DFT results

ULa₃Rb₃S₈ in R-3m, #166 | r²SCAN+rVV10 | local magnetic moment on U 1.89 μ_B
Nb₅Ta₂Ti₂ in P-1, #2 | DFT (r2SCAN) | plasma frequency 4.66 eV | r.m.s. Fermi speed 3.22 ×10⁵ m/s | λ × ρ_0 8.24 ×10⁻¹⁶ Ω m² | minimum plasma energy ħω_p 4.39 eV | max. plasma freq. 4.83 eV | figure of merit ρλ along the optimal transport axis 7.52 ×10⁻¹⁶ Ω m²
Hf₂Mg₂BaO₇ in I4/mmm, #139 | DFT (r2SCAN) | hole effective mass m_h* in the (001) plane 1.2 m_0
RuNbP in Pnma, #62 | DFT (r2SCAN) | bare conduction-electron plasma energy E_p 1.97 eV | lowest bare plasma energy over all polarisations 1.56 eV | lowest volume plasmon energy E_p 23.54 eV | α_s (opaque sample) 42 % | visible light transmittance of a 10 nm film 15 % | spectral width of the indefinite-permittivity range 0.00 eV
AlGaAg₂Y₄ in R-3m, #166 | DFT (r2SCAN) | Y-4d N(E_F) per eV per Y atom 0.94 | Ag-4d N(E_F) per eV per Ag atom 0.071 | Ga-4s N(E_F) per eV per Ga atom 0.012 | Ga-4p N(E_F) per eV per Ga atom 0.16 | Al-3p N(E_F) per eV per Al atom 0.12
GdPuO4 in I41/amd | DFT (r2SCAN) | in-plane electron effective mass m*_ab 3.6 m_0 | c-axis electron effective mass 3.1 m_0
NbSrLi₃N₃ in R-3, #148 | DFT (r2SCAN) | calculated direct gap E_g^dir 2.61 eV
LaBrCl in Cmcm | r²SCAN+rVV10 | calculated band gap E_g 0.00 eV
Na3Tl3HgBr8 in R-3m | r²SCAN+rVV10 | calculated band gap E_g 2.07 eV
BaB₂S₄ in P2₁/c, #14 | r²SCAN shifted to the HSE06 gap | n (λ = 589 nm, E at 55° to a) 2.26 | RI at 589 nm (35° from the c axis) 2.29 | n_b(589 nm) 2.32
C16H10CoN12 in C2/m | r²SCAN+rVV10 | C11 41.8 GPa | C12 19.4 GPa | C13 5.9 GPa | C22 40.9 GPa | C23 -0.3 GPa | C33 23.7 GPa
Al₅Sr₃Ba₂Ge in P-6m2, #187 | DFT (r2SCAN) | ⟨ε_2^inter⟩ (800–2500 nm) 28
PdFr₂H₄ in P4₂/mnm, #136 | r²SCAN+rVV10 | nearest-neighbour Pd–H distance 1.65 Å | nearest-neighbour Fr–H distance 3.18 Å
AlPt₂ in Pnma, #62 | DFT (r2SCAN) | ε_2 at 0.5 eV excluding the intraband (Drude) term 54 | ε_2 at 0.75 eV excluding the intraband (Drude) term 47 | ε_2 at 1 eV excluding the intraband (Drude) term 33 | ε_2 at 1.25 eV excluding the intraband (Drude) term 33 | ε_2 at 1.5 eV excluding the intraband (Drude) term 32 | ε_2 at 2 eV excluding the intraband (Drude) term 22
Co₂Si in Pbcm, #57 | DFT (r2SCAN) | maximum spin moment within an atomic sphere 1.33 μ_B | total energy of the lowest non-AM ordering minus that of the lowest AM ordering -76 meV per magnetic atom
CuSrLiO₂ in P2/c, #13 | r²SCAN shifted to the HSE06 gap | threshold energy for direct absorption of 1 per micrometer 3.82 eV | calculated absorption onset energy minus bandgap 0.37 eV | threshold energy for direct absorption of 10 per micrometer 4.17 eV | coefficient of direct absorption for 589 nm light 0.00 per μm | ideal solar cell efficiency for a 0.5 μm thick absorber with direct absorption only 0.2 %
ReLiNaBr₆ in P-31c, #163 | r²SCAN+rVV10 | formation energy per atom -1.01 eV atom⁻¹
RuZrSb in F-43m, #216 | DFT (r2SCAN) | n(Zr 4d) per atom summed over filled states 2.9 | DOS-weighted average of E − E_F over occupied Zr 4d states -1.80 eV | n(Ru 4d) per atom summed over filled states 7.6 | DOS-weighted average of E − E_F over occupied Ru 4d states -1.84 eV | n(Sb 5s) per atom summed over filled states 1.5 | DOS-weighted average of E − E_F over occupied Sb 5s states -9.70 eV
Li2CaNbF8 in I-4 | DFT (r2SCAN) | conduction-band density-of-states effective mass 7.4 m_0 | effective conduction band density of states (300 K) 5e+20 per cm³ | CB1–CB2 separation within the CBM spin channel 1.03 eV | separation between E_c↑ and E_c↓ 0.61 eV | valence-band density-of-states effective mass 24 m_0 | effective density of states in the valence band at room temperature 2.9e+21 per cm³
Pt₂MgBaSi₂ in P-3m1, #164 | DFT (r2SCAN) | plasma frequency 5.30 eV | r.m.s. Fermi speed 7.28 ×10⁵ m/s | λ × ρ_0 14.0 ×10⁻¹⁶ Ω m² | minimum plasma energy ħω_p 1.08 eV | max. plasma freq. 6.44 eV | figure of merit ρλ along the optimal transport axis 9.56 ×10⁻¹⁶ Ω m²
Ru₄BiGd₃O₁₄ in R-3m, #166 | DFT (r2SCAN) | average atomic basin volume of gadolinium from Bader analysis 14.0 Å³ | average atomic basin volume of bismuth from Bader analysis 16.3 Å³ | average atomic basin volume of ruthenium from Bader analysis 11.1 Å³ | average atomic basin volume of oxygen from Bader analysis 11.9 Å³
Zn₂Y₃ in P4/mmm, #123 | DFT (r2SCAN) | C11 89.9 GPa | C12 41.0 GPa | C13 39.3 GPa | C33 82.2 GPa | C44 40.7 GPa | C66 37.6 GPa
C₁₂H₃₄Cl₂N₂O₂ in P-1, #2 | r²SCAN+rVV10 | nearest-neighbour H–O distance 0.98 Å | nearest-neighbour C–H distance 1.09 Å | nearest-neighbour C–N distance 1.49 Å | nearest-neighbour H–Cl distance 2.14 Å
TaFrSiS₅ in P-1, #2 | r²SCAN+rVV10 | nearest-neighbour Si–S distance 2.10 Å | nearest-neighbour Ta–S distance 2.32 Å | nearest-neighbour Fr–S distance 3.55 Å
PdRhSr₂H₆ in I4/mmm, #139 | DFT (r2SCAN) | Pd quadrupolar coupling magnitude 41.4 MHz | highest nuclear quadrupole resonance frequency of palladium 12.4 MHz
AlHf₂B₂ in Cmmm, #65 | DFT (r2SCAN) | Fermi-level DOS including spin-orbit effects 0.26 per eV per atom | spin-orbit-corrected cohesive energy E_coh 6.36 eV atom⁻¹
Pu₃CeNa₄S₈ in R-3m, #166 | DFT (r2SCAN) | formation energy per atom -1.98 eV atom⁻¹
BaVS3 in Cc | DFT (r2SCAN) | conduction-band density-of-states effective mass 2.5 m_0 | effective conduction band density of states (300 K) 9.7e+19 per cm³ | CB1–CB2 separation within the CBM spin channel 0.00 eV | separation between E_c↑ and E_c↓ 0.19 eV | effective mass of a hole (m*_h) 4.7 m_0 | valence-band density-of-states effective mass 3.9 m_0
Ga₄CuIr₅ in P4/mmm, #123 | DFT (r2SCAN) | plasma frequency 4.94 eV | r.m.s. Fermi speed 7.09 ×10⁵ m/s | λ × ρ_0 14.9 ×10⁻¹⁶ Ω m² | minimum plasma energy ħω_p 3.76 eV | max. plasma freq. 5.44 eV | figure of merit ρλ along the optimal transport axis 12.4 ×10⁻¹⁶ Ω m²
PuUSr₂N₄ in P2/m, #10 | DFT (r2SCAN) | magnetization M 0.75 μB per atom
Al(OH)₂Br·2H₂O in C2/c, #15 | r²SCAN+rVV10 shifted to the HSE06 gap | threshold energy for direct absorption of 1 per micrometer 6.36 eV | calculated absorption onset energy minus bandgap 0.06 eV | threshold energy for direct absorption of 10 per micrometer 6.97 eV | coefficient of direct absorption for 589 nm light 0.00 per μm | ideal solar cell efficiency for a 0.5 μm thick absorber with direct absorption only 0.0 %
AlLaLi₂H₈ in P-1, #2 | DFT (r2SCAN) | La quadrupolar coupling magnitude 44.3 MHz | highest nuclear quadrupole resonance frequency of lanthanum 8.56 MHz | electric field gradient (EFG) V_zz at aluminum nuclei 3.03 ×10²¹ V/m² | EFG asymmetry (Al) 0.48 | Al quadrupolar coupling magnitude 10.8 MHz | highest nuclear quadrupole resonance frequency of aluminum 3.10 MHz